According to DFT-LDA, cubic strontium fluoride (space group Fm$\bar{3}$m) ((001)-plane biaxial strain: -0.8%) (remark: without LO-TO splitting) has a highest Γ-point phonon frequency of 311 cm⁻¹. In the lab, unstrained SrF2 (fluorite, Fm-3m) shows a highest zone-centre phonon of 383 cm⁻¹ (300 K).

At the DFT (PBE) level, rubidium bromide (space group Fm$\bar{3}$m) (lattice parameters set to RbI values) shows a G$_{H}$ of 3.55 GPa, an isotropic Young's modulus in the Voigt–Reuss–Hill (VRH) scheme of 8.16 GPa, a C11 of 7.14 GPa, a C12 of 2.27 GPa and a C44 of 4.57 GPa. In experiments on unstrained RbBr (NaCl structure, Fm-3m), the shear modulus is 6.46 GPa (polycrystal, 298 K, Voigt-Reuss-Hill average of single-crystal constants, from single-crystal elastic constants) and the Young's modulus is 16.71 GPa (polycrystal, 298 K, Voigt-Reuss-Hill average of single-crystal constants, from single-crystal elastic constants).